DFT results

DFT (PBEsol) gives (La, N) co-substituted perovskite BaTiO3 (1 La on Ba sites and 1 N on O sites per 8 formula units) (most stable arrangement identified, unstressed, Cm (No. 8), pseudo-cubic frame a ≤ b ≤ c, mechanically clamped monodomain at 0 K) (remark: the same calculation in r2SCAN+rVV10 missed its lab check; the cell is polar, so this may be a frozen ferroelectric's response) a smallest principal component of the static permittivity tensor of 44.4, an intermediate principal static relative permittivity of 100 and a highest principal value of the static permittivity tensor of 155.
DFT (PBEsol) gives perovskite SrHfO3 with 1 In for Hf and 1 F for O in 8 formula units (lowest arrangement found, stress-free, space group P1, pseudocubic axes a ≤ b ≤ c, single domain at 0 K and fixed strain) (remark: the same calculation in r2SCAN+rVV10 missed its lab check) a smallest principal component of the static permittivity tensor of 23.6, an intermediate principal static relative permittivity of 26.7 and a highest principal value of the static permittivity tensor of 29.4.